{"compound": "La2Pd3ZnGe4", "space_group": "P-4m2", "method": "DFT-r2SCAN", "EFG Vzz (La) [×10²¹ V/m²]": 5.27, "lanthanum electric field gradient (EFG) asymmetry parameter": 0.49, "abs(CQ) for La [MHz]": 26.3, "highest-frequency La NQR line [MHz]": 5.49, "EFG Vzz (Zn) [×10²¹ V/m²]": -2.13, "zinc electric field gradient (EFG) asymmetry parameter": 0.00}
{"compound": "Tl2SrBr4", "space_group": "C2/m", "method": "DFT-HSE06", "computed band-gap energy [eV]": 3.99}
{"compound": "InSn2Te3", "space_group": "Immm", "method": "r²SCAN+rVV10", "σ_abs/V for a small spherical nanoparticle in water at λ = 400–700 nm [μm²/μm³]": 9.7, "σ_abs/V for a small spherical nanoparticle in water at λ = 700–1350 nm [μm²/μm³]": 3.0}
{"compound": "MoBr2Cl", "space_group": "Pmmn", "method": "r²SCAN + spin-orbit coupling", "magnetocrystalline anisotropy energy per unit volume [MJ/m³]": 0.23, "magnetocrystalline anisotropy energy [meV per magnetic atom]": 0.17}
{"compound": "EuAg5", "space_group": "P6/mmm", "method": "DFT-r2SCAN", "σ_abs/V for a small spherical nanoparticle in water at λ = 400–700 nm [μm²/μm³]": 50, "σ_abs/V for a small spherical nanoparticle in water at λ = 700–1350 nm [μm²/μm³]": 3.5}
{"compound": "RbTlCdO2", "space_group": "C2/m", "method": "r²SCAN+rVV10", "shortest Cd–O bond length [Å]": 2.14, "shortest Tl–O bond length [Å]": 2.37, "shortest Rb–O bond length [Å]": 2.68}
{"compound": "Ba2Pd6BiTe", "space_group": "C2/m", "method": "r²SCAN+rVV10", "average Bader volume per Ba atom [Å3]": 27.1, "average Bader volume per Pd atom [Å3]": 22.0, "average Bader volume per Bi atom [Å3]": 27.6, "average Bader volume per Te atom [Å3]": 26.7}
{"compound": "C16H12Cl2OS", "space_group": "P2_1", "method": "r²SCAN+rVV10", "n-type DOS effective mass [m0]": 12, "NC (300 K) [cm⁻³]": 1e+21, "energy distance from the lowest conduction band to the next [eV]": 0.00, "hole mass [m0]": 2.9, "m*_DOS,h [m0]": 3.2, "VB effective density of states at 300 K [cm⁻³]": 1.4e+20}
{"compound": "Ca3MoO6", "space_group": "C2/m", "method": "DFT-r2SCAN", "average Bader volume per Ca atom [Å3]": 12.0, "average Bader volume per Mo atom [Å3]": 8.3, "average Bader volume per O atom [Å3]": 14.3}
{"compound": "rock-salt SnTe", "space_group": "Fm-3m", "method": "r²SCAN+rVV10", "avg. Bader charge (Sn) [e]": 0.69, "avg. Bader charge (Te) [e]": -0.69}
{"compound": "LaClF2", "space_group": "Cmcm", "method": "r²SCAN + spin-orbit coupling", "SOC-induced valence-band spin splitting [meV]": 0.00, "valence-band spin-splitting constant [eV Å]": 0.00, "magnitude of the conduction-band spin splitting [meV]": 0.00, "coefficient α of the linear-in-k spin splitting in the conduction band [eV Å]": 0.00}
{"compound": "Li3PaPu3S8", "space_group": "R-3m", "method": "DFT-r2SCAN", "computed band-gap energy [eV]": 0.13}
{"compound": "MgTeCl6", "space_group": "C2/m", "method": "r²SCAN+rVV10", "shortest Mg–Cl bond length [Å]": 2.48, "shortest Te–Cl bond length [Å]": 2.52}
{"compound": "ZrPt5Sb", "space_group": "P4/mmm", "method": "DFT-r2SCAN", "remark": "metallic, and in good metals electrons carry most of the heat", "electronic thermal conductivity from the Wiedemann–Franz law at 300 K [W m-1 K-1]": 17, "B/G": 3.59, "P-wave velocity VP [km s⁻¹]": 4.07, "transverse speed of sound [km s⁻¹]": 1.83, "Debye-averaged speed of sound [km s⁻¹]": 2.07, "Debye temperature TD [K]": 236, "minimum lattice contribution to the thermal conductivity [W m-1 K-1]": 0.63}
{"compound": "ZnTiSb2O6", "space_group": "P1", "method": "DFT-r2SCAN", "C24 [GPa]": 4.0, "C25 [GPa]": -22.0, "C26 [GPa]": -4.4, "C34 [GPa]": 4.5, "C35 [GPa]": -21.8, "C36 [GPa]": -3.6}
{"compound": "K3La2BiTe6", "space_group": "C2/m", "method": "r²SCAN+rVV10", "EFG Vzz (La) [×10²¹ V/m²]": 2.11, "lanthanum electric field gradient (EFG) asymmetry parameter": 0.03, "abs(CQ) for La [MHz]": 10.5, "highest-frequency La NQR line [MHz]": 2.26, "EFG Vzz (Bi) [×10²¹ V/m²]": -8.00, "bismuth electric field gradient (EFG) asymmetry parameter": 0.03}
{"compound": "Nb6Mo5Zn", "space_group": "Immm", "method": "DFT-r2SCAN", "EFG Vzz (Zn) [×10²¹ V/m²]": 0.79, "zinc electric field gradient (EFG) asymmetry parameter": 0.22, "abs(CQ) for Zn [MHz]": 2.34, "highest-frequency Zn NQR line [MHz]": 0.697}
{"compound": "Tl2Ag2HgF6", "space_group": "C2/m", "method": "DFT-r2SCAN", "VB1–VB2 splitting [eV]": 0.17}
{"compound": "SrPdAuGa2", "space_group": "P4/nmm", "method": "DFT-r2SCAN", "rigidity modulus [GPa]": 19.3, "elastic modulus [GPa]": 53.7, "Poisson's ratio σ": 0.39, "mass per unit volume [g/cm^3]": 8.51, "bulk modulus of elasticity [GPa]": 82.1, "universal elastic anisotropy (AU)": 1.9}
{"compound": "C10H8Cl2N2S2Si", "space_group": "P-1", "method": "r²SCAN+rVV10", "ΔEf [eV per atom]": -0.18}
{"compound": "Ti2GaB2", "space_group": "Cmmm", "method": "DFT-r2SCAN", "Ti 3d electron count per atom (filled states)": 2.9, "centroid of the occupied Ti 3d PDOS (EF = 0) [eV]": -2.66, "Ga 4s electron count per atom (filled states)": 1.0, "centroid of the occupied Ga 4s PDOS (EF = 0) [eV]": -7.94, "Ga 4p electron count per atom (filled states)": 2.3, "centroid of the occupied Ga 4p PDOS (EF = 0) [eV]": -3.95}
{"compound": "YCoZn4", "space_group": "F-43m", "method": "DFT-r2SCAN", "average Bader volume per Y atom [Å3]": 14.7, "average Bader volume per Co atom [Å3]": 17.1, "average Bader volume per Zn atom [Å3]": 15.3}
{"compound": "TlAg2PbF8", "space_group": "P2/m", "method": "DFT-r2SCAN", "TC [K]": 35, "magnetic transition temperature (MFA) [K]": 102, "TCW [K]": 102, "magnon bandwidth W [meV]": 210}
{"compound": "HfNbMoAl", "space_group": "F-43m", "method": "DFT-r2SCAN", "Hf 5d projected DOS at the Fermi level (states/eV per Hf atom)": 0.052, "Nb 4d projected DOS at the Fermi level (states/eV per Nb atom)": 0.24, "Mo 4d projected DOS at the Fermi level (states/eV per Mo atom)": 0.056, "Al 3p projected DOS at the Fermi level (states/eV per Al atom)": 0.021}